First-principles data

When PbN3Br (space group P21/m, monoclinic) is calculated with LDA, the harmonic mean of the directional hole effective masses is 1.418 m_0.